Calculated properties

zinc-blende BeS was studied in r2SCAN meta-GGA, where its average LO phonon energy equals 84 meV.

Within r2SCAN meta-GGA, Tm(SeO3)F (P21/c) (at 600 K) is found to have a frequency at which the normalised accumulated lattice thermal conductivity for 100 nm crystallites reaches 50% of 54 1/cm and a frequency at which the normalised accumulated lattice thermal conductivity for 100 nm crystallites reaches 90% of 338 1/cm.